Simulation summary

Zr diffusion along the coincidence interface of Cu(001) with TiN(001), 13:9 heterointerface supercell, azimuthal angle 33.7°, misfit strain of 1.5% and 1.5% accommodated in TiN by DFT-r2SCAN (remark: this method missed its lab check; an idealized interface) => diffusion activation energy along [110], including any defect formation 1.77 eV, diffusion activation energy along [1̄10], including any defect formation 1.77 eV
C grain boundary diffusion along the Σ9 (114)[11̄0] symmetric tilt boundary in fcc Ir by DFT-r2SCAN (remark: this method missed its lab check) => diffusion activation energy along [11̄0], including any defect formation 0.77 eV, diffusion activation energy along [221̄], including any defect formation 2.33 eV, change in diffusion activation energy from bulk to boundary (direction of lowest activation energy) -0.77 eV, activation energy of the triple product sδD_gb minus that of bulk diffusion (easiest direction) -2.60 eV
S diffusion along the coherent interface of Cu(111) with two sheets of h-BN, 1:1 heterointerface supercell, azimuthal angle 0°, misfit strain of 0.7% and 0.7% accommodated in BN by RPBE+D4 (remark: the same calculation in r2SCAN missed its lab check; an idealized interface) => diffusion activation energy along [1̄01], including any defect formation 1.41 eV, diffusion activation energy along [12̄1], including any defect formation 1.41 eV, change in diffusion activation energy from bulk to boundary (direction of lowest activation energy) -0.65 eV, activation energy of the triple product sδD_gb minus that of bulk diffusion (easiest direction) -2.13 eV
Ar migration along the Ti-terminated Rh(111)/TiN(111) coincidence interface, 16:13 heterointerface supercell, azimuthal angle 13.9°, misfit strain of -0.4% and -0.4% accommodated in TiN by DFT-PBEsol (remark: the same calculation in r2SCAN missed its lab check; an idealized interface) => diffusion activation energy along [1̄01], including any defect formation 2.89 eV, diffusion activation energy along [12̄1], including any defect formation 2.89 eV, change in diffusion activation energy from bulk to boundary (direction of lowest activation energy) -0.22 eV, activation energy of the triple product sδD_gb minus that of bulk diffusion (easiest direction) -0.97 eV
P diffusion along the Σ3 (111)[1-10] symmetric tilt grain boundary in fcc Rh by RPBE (remark: the same calculation in r2SCAN missed its lab check) => diffusion activation energy along [11̄0], including any defect formation 1.70 eV, diffusion activation energy along [112̄], including any defect formation 1.70 eV, change in diffusion activation energy from bulk to boundary (direction of lowest activation energy) -0.19 eV, activation energy of the triple product sδD_gb minus that of bulk diffusion (easiest direction) -0.27 eV
Mg diffusion along the Σ5 (310)[001] symmetric tilt grain boundary in bcc Mo by RPBE (remark: the same calculation in r2SCAN missed its lab check; may depend on the cell's width) => diffusion activation energy along [001], including any defect formation 2.80 eV, diffusion activation energy along [13̄0], including any defect formation 2.80 eV, change in diffusion activation energy from bulk to boundary (direction of lowest activation energy) -1.07 eV, activation energy of the triple product sδD_gb minus that of bulk diffusion (easiest direction) -1.28 eV
rhenium diffusing through bulk ruthenium by DFT-PBEsol (remark: the same calculation in r2SCAN missed its lab check) => Qd, including any defect formation 5.60 eV
B diffusion along the Ru(0001)/N-terminated TiN(111) coincidence interface, 16:13 heterointerface supercell, azimuthal angle 13.9°, misfit strain of 0.3% and 0.3% accommodated in TiN by RPBE (remark: the same calculation in r2SCAN missed its lab check; an idealized interface) => diffusion activation energy along [21̄1̄0], including any defect formation 1.39 eV, diffusion activation energy along [011̄0], including any defect formation 1.39 eV, change in diffusion activation energy from bulk to boundary (direction of lowest activation energy) -0.28 eV, activation energy of the triple product sδD_gb minus that of bulk diffusion (easiest direction) -1.00 eV
GB diffusion of H in the Σ5 (310)[001] symmetric tilt GB of fcc Cu by RPBE (remark: the same calculation in r2SCAN missed its lab check) => diffusion activation energy along [001], including any defect formation 0.18 eV, diffusion activation energy along [13̄0], including any defect formation 0.21 eV, change in diffusion activation energy from bulk to boundary (direction of lowest activation energy) -0.14 eV, activation energy of the triple product sδD_gb minus that of bulk diffusion (easiest direction) -0.32 eV
N diffusion along the Σ3(112)[11̄0] symmetric tilt GB in bcc W by DFT-PBEsol (remark: the same calculation in r2SCAN missed its lab check) => diffusion activation energy along [11̄0], including any defect formation 1.90 eV, diffusion activation energy along [111̄], including any defect formation 2.05 eV, change in diffusion activation energy from bulk to boundary (direction of lowest activation energy) 1.14 eV, activation energy of the triple product sδD_gb minus that of bulk diffusion (easiest direction) -0.67 eV
Si self-diffusion along the Σ5 (210)[001] symmetric tilt grain boundary in diamond-cubic Si, net charge 0 e by DFT-r2SCAN (remark: not checked against measurements) => diffusion activation energy along [001], including any defect formation 3.52 eV, diffusion activation energy along [12̄0], including any defect formation 3.59 eV
Si diffusion along the coincidence interface of Ir(111) with N-terminated TiN(111), matched at 16:13 surface cells, rotated by 13.9°, TiN strained by 0.8% and 0.8% by RPBE (remark: the same calculation in r2SCAN missed its lab check; an idealized interface) => diffusion activation energy along [1̄01], including any defect formation 1.72 eV, diffusion activation energy along [12̄1], including any defect formation 1.72 eV, change in diffusion activation energy from bulk to boundary (direction of lowest activation energy) -1.27 eV, activation energy of the triple product sδD_gb minus that of bulk diffusion (easiest direction) -2.64 eV